First-principles data

Task: estimate the r²SCAN ΔSCF result for an Au-on-Ga substitution (Au_Ga) in monoclinic IGZO (No. 10) (Ga and Zn ordered in rows, charge 0, atom: Zn with 5 O at 1.91 to 2.42 Å, 3.7 Å from the defect) (remark: such values missed their lab check, which had only other elements).
Answer: Zn 2p core-level shift relative to the perfect crystal -0.28 eV, initial-state Zn 2p binding-energy shift with respect to the pristine crystal -0.22 eV and core-hole screening component of the zinc 2p XPS chemical shift vs. the defect-free crystal -0.06 eV